Calculated properties

At the optB88-vdW//r²SCAN+rVV10 level, the reaction O-[C6H12BO2]* + MoCl5 → O-MoCl4* + [C6H12BO2]Cl at a full inhibitor layer of pinacolborane (bound by HBpin + H* → BC6H12O2* + H2; 2.7 per nm²), less one molecule per cell, on amorphous Al2O3 with 7.2×10¹⁴ OH/cm² (1.11 nm² periodic slab model) (remark: not checked against measurements; an unconfirmed saddle; one patch of a glass that a learned potential made; the slab has a lower form) shows a transition-state energy relative to the separated reactants of -0.42 eV and an activation energy from the adsorbed state of 0.98 eV. At the transition-state theory on HSE06-D3(BJ)//r²SCAN+rVV10 level, the reaction O-H* + CCTBA → O-Co2(CO)6(C6H10·H)* (CCTBA = dicobalt hexacarbonyl tert-butylacetylene) at a full inhibitor layer of (dimethylamino)trimethylsilane (bound by SiMe3(NMe2) + H* → SiC3H9* + C2H7N; 2.8 per nm²) on amorphous SiO2 with 4.1 OH per nm² (1.45 nm² cell, gas at 10 Pa) (remark: not checked against measurements; a structure isn't fully relaxed; from a constrained structure, not a true saddle; one patch of a glass that a learned potential made; other bonds change too; the slab has a lower form; with estimated vibrations) shows a log10 of the rate constant from the adsorbed state in s⁻¹ at 250 °C of -27.0. At the transition-state theory on optB88-vdW//r²SCAN+rVV10 level, the reaction O-H* + HfCpCl3 → O-HfCl3* + CpH (HfCpCl3 = trichloro(cyclopentadienyl)hafnium) at a full inhibitor layer of (dimethylamino)trimethylsilane (bound by SiMe3(NMe2) + H* → SiC3H9* + C2H7N; 2.5 per nm²) on amorphous HfO2 with 6.7 OH per nm² (1.19 nm² cell, gas at 10 Pa) (remark: not checked against measurements; one patch of a glass that a learned potential made; with estimated vibrations) shows a log10 of the rate constant from the adsorbed state in s⁻¹ at 250 °C of -4.4. At the transition-state theory on HSE06-D3(BJ)//r²SCAN+rVV10 level, the reaction O-H* + Ru(EtCp)2 → O-Ru(EtCp)* + EtCpH (Ru(EtCp)2 = bis(ethylcyclopentadienyl)ruthenium) at a full inhibitor layer of (dimethylamino)trimethylsilane (bound by SiMe3(NMe2) + H* → SiC3H9* + C2H7N; 2.5 per nm²), less one molecule per cell, on a-Si2N2O (NH2: 1.7 nm⁻², OH: 3.4 nm⁻², NH: 3.4 nm⁻²) (A = 1.18 nm², P = 10 Pa) (remark: not checked against measurements; its edge-sharing tetrahedra may be unusually reactive; one patch of a glass that a learned potential made; the slab has a lower form; with estimated vibrations) shows a log10(net TOF / s⁻¹) at 150 °C, without competing reactions of -27.4, a log10(net TOF / s⁻¹) at 250 °C, without competing reactions of -22.4 and a log10(net TOF / s⁻¹) at 350 °C, without competing reactions of -19.1.